aluminium sulfide [I4₁/amd, #141]; r2SCAN; shear modulus 45 GPa; Young's modulus 113 GPa
MnTiTe2 [Pbcn]; r2SCAN+rVV10; formation energy -0.67 eV/atom